Calculated properties

crystal; space group; system; theory; remark; E_f [eV/atom]
tetragonal ZrPt2Si2 (zirconium platinum silicide); P4/nmm; -; PET-OMat-S (machine-learned potential); -; -0.90
triclinic Re2SSeTe2; P-1; 2D sheet, 1L nanosheet; r²SCAN; doubtful: it includes the strain energy of another functional's geometry; -0.35
tetragonal Zr2Sb (zirconium antimonide); I4/mmm; -; HSE; doubtful: it includes the strain energy of another functional's geometry; -0.78
trigonal GaAl2N3 (gallium aluminum nitride); P31m; -; SCAN; doubtful: it includes the strain energy of another functional's geometry; -1.35
orthorhombic Mn-Fe-Pt-Pd compound MnFe3PtPd; Pmm2; -; vdW-DF; doubtful: it includes the strain energy of another functional's geometry; -0.03
monoclinic Al4InGa3N8 (aluminum indium gallium nitride); Cm; -; SevenNet-l3i5+D3(BJ) (machine-learned potential); -; -0.96
Y2Ni3; Cmce; -; HSE; doubtful: it includes the strain energy of another functional's geometry; -0.37
triclinic Li5CuSb2S8; P1; -; GGA-PBEsol; -; -0.75
trigonal Hf2ZrC2N; P3m1; -; MS-B86bl; doubtful: it includes the strain energy of another functional's geometry; -1.26
MgZr4Zn; P4/mmm; -; SCAN+rVV10; doubtful: it includes the strain energy of another functional's geometry; -0.10
tetragonal GaAl4As3Sb2; I-4m2; -; PET-MAD-S 1.6 (machine-learned potential); -; -0.41
orthorhombic CsKTe3 (cesium potassium telluride); Cmc21; -; PET-OMAD-S (machine-learned potential); -; -0.72
rhombohedral Ag-Al compound Ag3Al; R-3m; -; GGA-PBEsol; -; -0.05
triclinic AsNbO4; P-1; 2D sheet, 1L nanosheet; MS-B86bl; doubtful: it includes the strain energy of another functional's geometry; -1.92
triclinic Sn3Ge3Cl16; P1; -; LDA; doubtful: it includes the strain energy of another functional's geometry; -0.99
Fr2NiH3F; Fmm2; -; HSE; -; -0.80
CuIn4; P4/nbm; -; HSE; doubtful: it includes the strain energy of another functional's geometry; 0.00
orthorhombic ZrTi2SiO8; Cmmm; -; GGA-PBEsol; -; -3.05
MgHg2Se3; Cm; -; GGA-PBEsol; -; -0.53
trigonal BiSb3Si6S18; P3; -; PET-MAD-S 1.6 (machine-learned potential); -; -0.52
orthorhombic TiNb2Ge6 (titanium niobium germanide); C222; -; optB88-vdW; doubtful: it includes the strain energy of another functional's geometry; -0.25
cubic Ti6In2Se (titanium indium selenide); Fm-3m; -; HSE; -; -0.40
L10 PtHg; -; -; SG4; doubtful: it includes the strain energy of another functional's geometry; -0.02
tetragonal Mg-Pd-Al compound Mg4PdAl; I422; -; GGA-PBEsol; -; -0.30